Calculated properties

When an SnS-type monolayer of SnTe (at +2% strain along the armchair axis with the other axis held, relaxed from a polar start) is calculated with r2SCAN+rVV10 (remark: not checked against measurements), the shortest Sn-Te distance (Sn with 5 neighbors) is 2.90 Å and the longest Sn-Te distance (Sn with 5 neighbors) is 3.47 Å.